compound	case	theory	remark	shortest bond from adsorbate Cl to surface Al [Å]	shortest bond from adsorbate Al to surface O [Å]	largest change in Al-Cl bond length on adsorption [Å]	largest change in Al-C bond length on adsorption [Å]
AlMe2Cl adsorbed on bare amorphous Al2O3	coverage 0.90 per nm², intact	r²SCAN+rVV10	one small patch, and a learned potential made the glass; at best metastable, as a reacted form is lower in r2SCAN+rVV10	2.25	1.81	0.299	0.015